- V₄AlInC₂ (space group P3̄m1, No. 164), 2:2 superlattice: r²SCAN density of states within about 0.4 eV of the Fermi level 0.601 states/eV per atom
- Hf₂Ti₂In (space group Pmmm, No. 47), 1:1 superlattice: WC density of states within about 0.4 eV of the Fermi level 1.273 states/eV per atom
- TiNbIr2SiGe (space group P-6m2), 2 + 2 superlattice: r²SCAN (remark: doubtful: the cell's symmetry or starting geometry may have kept it from a lower structure) density of states within about 0.4 eV of the Fermi level 0.496 states/eV per atom
- ScWFe (space group Imma, No. 74): r²SCAN density of states within about 0.4 eV of the Fermi level 0.725 states/eV per atom, spin polarisation near the Fermi level 7.57 %, largest spin moment on one atom 1.940 μB